According to PBE0, Hf2TiSiO8 [P2] (remark: doubtful: it includes the strain energy of another functional's geometry) has a mixing energy relative to HfTiO4 and HfSiO4 in the P2/c structure of -1.738 meV/atom.